Simulation summary

Fe13 Sb1 Y6 (I4/mcm, tetragonal) was studied in r2SCAN meta-GGA, where its calculated density equals 6.28 g/cm3, its energy above the convex hull of competing phases equals -28 meV/atom, its cohesive energy per atom equals 4.58 eV per atom and its DOS at the Fermi level equals 0.53 per eV per atom.
Cl6 Mn1 Pb1 (R3̄m, rhombohedral) was studied in r2SCAN+rVV10, where its ΔEf equals -1.23 eV per atom.